{"compound": "In2RuMoSe6", "space_group": "P-1", "method": "r2SCAN+rVV10", "formation energy [eV per atom]": -0.4}
{"compound": "ZnAl14P16", "space_group": "I-42m", "method": "r²SCAN", "net magnetization [μB per atom]": 0.0}
{"compound": "Rh(NO2)3", "space_group": "P6_3", "method": "r²SCAN", "mean atomic volume [Å^3/atom]": 14}
{"compound": "Lu4TiN5(001)", "space_group": "I4/m", "method": "r²SCAN", "surface energy σ [J m⁻²]": 1.2}
{"compound": "Eu3Hf3Sb4", "space_group": "C2/m", "method": "r²SCAN", "remark": "the magnetic order is undecided", "largest atomic magnetic moment [μ_B]": 6.84, "net magnetization [T]": 0.28, "Fermi-level spin polarization magnitude [%]": 32, "energy advantage of parallel spin alignment over the best alternative arrangement [meV per magnetic atom]": -1}
{"compound": "Zr4PtSi4", "space_group": "C2/m", "system": "(31-3) surface", "method": "r²SCAN", "surface energy σ [J m⁻²]": 1.9}
{"compound": "Hg3(BH4)2Te2", "space_group": "I2_13", "method": "HSE", "calculated VBM–CBM gap [eV]": 3.4}
{"compound": "RbNaCoMnSe3", "space_group": "Pccn", "method": "r²SCAN", "largest atomic magnetic moment [μ_B]": 4.10, "net magnetization [T]": 0.00, "energy advantage of parallel spin alignment over the best alternative arrangement [meV per magnetic atom]": -175}
{"compound": "CdZnSn2Sb4", "space_group": "P3m1", "method": "r2SCAN+rVV10", "net magnetization [μB per atom]": 0.0}
{"compound": "Cs3Sb2Br9", "space_group": "P-3m1", "system": "gap: HSE06, wavelength: 589, thickness: 500", "method": "an independent-particle absorption spectrum with spin-orbit coupling (r2SCAN, with HSE06's shift)", "calculated absorption onset relative to the band gap with spin–orbit coupling [eV]": 0.09, "real part of the complex refractive index at 589 nm including spin-orbit effects": 2.39, "birefringence at 589 nm with SOC": 0.001}
{"compound": "Cu2MnWTe5", "space_group": "P-421m", "method": "r2SCAN+rVV10", "largest atomic magnetic moment [μ_B]": 4.05, "net magnetization [T]": 0.00, "energy advantage of parallel spin alignment over the best alternative arrangement [meV per magnetic atom]": -492}
{"compound": "Ti2Co2NiCuIn2", "space_group": "P4/nmm", "method": "GGA-PBEsol", "bulk modulus B_0 [GPa]": 160}
{"compound": "Nb3Ag5", "space_group": "P-1", "method": "r²SCAN", "density [g/cm^3]": 9.67, "ΔE vs. competing phases [meV/atom]": 15, "cohesive energy (E_coh) [eV per atom]": 4.19, "N(E_F) [per eV per atom]": 0.67}
{"compound": "Zn2Sn2As3P", "space_group": "P222_1", "method": "r2SCAN+rVV10", "mean atomic volume [Å^3/atom]": 24}
{"compound": "Mn5Al2Si3", "space_group": "P4/mmm", "method": "r²SCAN", "formation energy [eV per atom]": -0.1}
{"compound": "Y2Zr4O11", "space_group": "Cm", "method": "r²SCAN", "net magnetization [μB per atom]": 0.0}